Calculated properties

compound	space group	system	method	remark	result
amorphous SiO2 with 4.1 OH per nm²	-	reaction O-H* + LaCp3 → O-La(C5H5)2* + CpH (LaCp3 = tris(cyclopentadienyl)lanthanum), 1.45 nm² cell, gas at 10 Pa	transition-state theory on rev-vdW-DF2//r2SCAN+rVV10	this method missed its lab check on sticking probabilities; one patch of a glass that a learned potential made; the slab has a lower form	E_a(from adsorbed state, 250 °C) in the Arrhenius rate law 0.56 eV; log10(k/s⁻¹) from the adsorbed state at 250 °C 7.1; log10(k_−1/s⁻¹) for the reverse step at 250 °C 6.0; base-10 logarithm of the reactive sticking coefficient, 250 °C 0.0
amorphous phase of InGaZnO₄ (270 K/ps quench)	-	O atom (bonded to 2 In and 1 Ga; 3.77 Å from the defect) at interstitial H (charge -1; as H on metal; nearest metals Zn at 1.6 Å, In at 1.8 Å, Ga at 2.5 Å, Zn at 3.0 Å and In at 3.2 Å)	DFT-r2SCAN	not checked against measurements; a learned potential made the glass; usually not the lowest form at this charge; without the cell's charged background, about 0.2 eV higher per unit of positive charge; with the core hole its sign may differ	initial-state O 1s binding energy relative to the average for oxygen in the defect-free film 0.03 eV; change in the atom's initial-state O 1s binding energy on introducing the defect 0.06 eV
m-HfO₂	-	carbon-silicon pair (C_{O}–Si_{Hf}), charge +2, at a 3-fold site of O, C1 symmetry, local vibrational mode: the 2nd highest of 2	HSE06 at r2SCAN's lattice	its lab check passed, but had no case like this; may lie within the host's longitudinal optical band	harmonic frequency 902 cm^-1
a-In–Ga–Zn–O with cation ratio In:Ga:Zn = 1:4:1	-	O atom (bonded to 1 In and 2 Ga; 1.71 Å from the defect) at an O vacancy holding two H (charge +2; as one H on metal and a hydroxyl; the missing O was bonded to 3 Ga; nearest metals Ga at 1.8 Å, Ga at 2.4 Å, Ga at 2.8 Å, Ga at 2.9 Å and Ga at 3.1 Å)	HSE06 on r2SCAN geometries	such values missed their lab check; a learned potential made the glass	¹⁷O quadrupolar coupling constant C_Q -5.81 MHz
single W_Si defect 2.5 Å beneath the Si-terminated t-MoSi₂(112) surface	-	-	r2SCAN+rVV10 on rescaled rev-vdW-DF2 geometries	the same calculation in rev-vdW-DF2 missed its lab check on pure metals	substitution energy of W for Si relative to bulk W and bulk Si 2.28 eV; segregation energy ΔE_seg referenced to a like site 4.4 Å beneath the surface (negative values favour this site) -0.45 eV
Ir(CH₂CHCH₂)₃* dissociation to Ir(CH₂CHCH₂)₂(CH₂CHCH)* + H* at the (111) surface of iridium	-	-	RPBE//rev-vdW-DF2	the barrier may be too low, as DFT didn't follow the whole path; no saddle, as the path falls straight to the products; the reactant is unbound in this method, so this means little	barrier along the proposed path, relative to the adsorbed reactant 0.91 eV
otherwise bare Si(001)-2×1 surface with rebonded SB-type steps	-	reaction H* + H* → H2(g) (recombinative desorption) at the two atoms of the upper terrace's last dimer (Si-H and Si-H), slab model with a 4.73 nm² lateral cell	rev-vdW-DF2//r2SCAN+rVV10	r2SCAN+rVV10 missed its lab check on barriers; the steps were kept buckled, though a level form with spins is lower in some methods	activation energy 2.26 eV; reverse barrier height with respect to the products in their adsorbed state 0.59 eV
a-In–Ga–Zn–O with cation ratio In:Ga:Zn = 3:1:2	-	Zn atom (bonded to 4 O; 2.65 Å from the defect) at interstitial H (charge -1; as a hydroxyl; nearest metals Zn at 2.5 Å, Ga at 2.6 Å, Zn at 2.6 Å, Zn at 2.6 Å and In at 2.7 Å)	DFT-r2SCAN	such values missed their lab check; a learned potential made the glass; it may ionize in a larger cell; metals trap two of the electrons, and in HSE06 such forms are almost never as stable as charge +1; includes a lasting rearrangement of the glass	C_Q (e²qQ/h) of ⁶⁷Zn 14.3 MHz; η (EFG) 0.42
monoclinic Al₇InN₈	Cm, no. 8	interstitial chromium, chemically ordered alloy	DFT-r2SCAN	this charge state isn't settled	net atomic charge of Cr from Bader analysis, defect charge state +2 1.01 e; net atomic charge of Cr from Bader analysis, defect charge state +1 0.51 e
the reaction CCHCCHO* → CCHCCO* + H* on Ru(10-11)	-	-	RPBE//rev-vdW-DF2	-	activation energy (E_a) relative to the adsorbed reactant state 0.53 eV
elementary step HfI₃* → HfI₂* + I* on the Si-terminated (210) surface of HfSi (cell with b < c < a)	-	-	rev-vdW-DF2	this method puts whole depositions too far uphill	reaction energy at infinite separation of the adsorbed species 0.57 eV
post-reactive complex for MoOF₄ + Al(CH₃)₃ → MoO(CH₃)F₃ + Al(CH₃)₂F (ligand exchange, gas phase)	-	in the singlet electronic state	ωB97X-D3(BJ) (ωB97X-V for some structures)	-	entropy with respect to the infinitely separated reactants (298 K, 1 bar) -171.6 J/(mol K)
self-trapped holes (a peroxide at charge +2) in amorphous Ga2O3	-	mean over sites at the top of the valence band	DD-PBE0	a learned potential made the glass; not checked against measurements, and a related check on crystals missed	transition level ε(2+/0) measured down from the CBM 2.97 eV; transition level ε(2+/0) measured from the VBM 1.86 eV
aqueous-phase reaction of H₃PO₄ with the cyclic silicon nitride cluster Si(OH)₂NH(SiH₂NH)₂ that breaks the Si–N bond of Si(OH)₂-NH	-	explicit solvation by 3 further H2O, 1 mol dm⁻³ etchant, by an associative mechanism	ωB97M-V/SMD//B3LYP-D4	this method missed its lab check	ΔG_RC relative to isolated reactants (T = 25 °C) 13.2 kJ/mol; Gibbs free energy of the first transition state (Si-O bond formation) relative to the separated reactants at 25 °C 30.3 kJ/mol; free-energy difference at 25 °C (first intermediate, an adduct, minus separated reactants) 6.2 kJ/mol; Gibbs free energy change from the separated reactants to the second intermediate, an adduct, at 25 °C 12.0 kJ/mol; ΔG of TS2 vs. separated reactants (H transfer, 25 °C) 16.5 kJ/mol; Gibbs energy ΔG at 25 °C of the third intermediate (an adduct) referenced to infinitely separated reactants 12.8 kJ/mol
ABC-type thermal ALD process (A = RhCl₃, B = SiCl₄, C = H₂) for RhSi on Si-terminated RhSi(011) in the MnP structure (lattice constants b < a < c)	-	doses: 10 Pa for 2 s then 100 Pa for 10 s then 100 Pa for 10 s, with 5 s purges	a mean-field microkinetic model on optB88-vdW//rev-vdW-DF2 (worse than guessing on published processes)	this model missed its lab check; growth from the precursor alone may be false; saturation is unsure, as dense layers rebuild the surface; unlimited, CVD-like growth from an endless supply of gas, off the film's composition	net Rh GPC at 200 °C 7.0 atoms/nm²; net Si GPC at 200 °C 0.00 atoms/nm²; net Rh GPC at 300 °C 690 atoms/nm²; net Si GPC at 300 °C 0.00 atoms/nm²; net Rh GPC at 400 °C 18000 atoms/nm²; net Si GPC at 400 °C 0.00 atoms/nm²
one boron atom incorporated on the titanium sublattice of C54-type TiSi₂ at 1.0 Å below the silicon-terminated (111) face	-	lattice constants ordered a < b < c, boron displaced from the site upon relaxation	RPBE on rescaled rev-vdW-DF2 geometries	the same calculation in rev-vdW-DF2 missed its lab check on pure metals; the clean surface is partly reconstructed; a host atom moved far off its site; reference state: metastable, as the impurity lies lower away from the site	segregation energy ΔE_seg referenced to a like site 4.7 Å beneath the surface (negative values favour this site) -1.77 eV
MoO(C₂H₅)Cl₂* → MoOCl₂* + C₂H₅* on Mo(110)	-	-	RPBE//rev-vdW-DF2	the saddle is mainly another motion than the bond's breaking; further bonds break past the saddle	activation energy (E_a) relative to the adsorbed reactant state 0.41 eV
W	Im-3m	under a constant hydrostatic pressure of 4 GPa, in tension along [111], other stresses relaxed, stress and strain counted from the hydrostatic state	DFT-r2SCAN	-	dilatation at 15% applied strain in tension 6.1 %; dilatation at 17.5% applied strain in tension 7.3 %; dilatation at 20% applied strain in tension 8.5 %; dilatation at 22.5% applied strain in tension 9.6 %; dilatation at 25% applied strain in tension 10.6 %; dilatation at 27.5% applied strain in tension 11.4 %
the aqueous cleavage of the Si-N bond of Si(NH2)3-NH2 (a cluster model of silicon nitride) by water (helped by acetic acid)	-	3 further explicit waters, etchant at 1 mol/L, an alternative to the lowest path found, associative path	r2SCAN-D4/SMD//B3LYP-D4	this method missed its lab check; ωB97M-V's Si-N barriers are far below those from measured etch rates	ΔG‡(25 °C, largest rise from reactants or any earlier minimum) 37.1 kJ/mol